* α-cristobalite SiO2(101) with 4.9 single silanols per nm², reaction O-SiH(NMe2)2* + N2O → O-Si(NMe2)2(OH)* + N2 (oxidant's insertion; following O-H* + SiH(NMe2)3 → O-SiH(NMe2)2* + HNMe2; the grafted Si is bonded to one O of the surface), 1.63 nm² cell: r2SCAN+rVV10 (remark: not checked against measurements) precursor-state adsorption energy before reaction (negative = bound) -0.35 eV, overall reaction energy, from separated reactants to separated products -3.99 eV, reaction energy at the most stable site found, from separated reactants to separated products -4.20 eV, pre-desorption reaction energy, from separated reactants to adsorbed products -4.14 eV, desorption energy of the gaseous product 0.16 eV
* stepped H-covered Si(001)-(2×1) with SB steps of the nonrebonded type, reaction SiH4(g) + H* → SiH3* + H2(g) (exchange with a surface group; the molecule's Si atom gives one of its own H atoms to the leaving group, and takes the surface's) at a surface Si atom at a step's edge, cell cross-section 4.73 nm² parallel to the surface: ωB97M-V//r2SCAN+rVV10 with a CCSD(T) cluster correction (remark: not checked against measurements) precursor-state adsorption energy before reaction (negative = bound) -0.23 eV, overall reaction energy, from separated reactants to separated products -0.01 eV, pre-desorption reaction energy, from separated reactants to adsorbed products -0.05 eV, desorption energy of the gaseous product 0.04 eV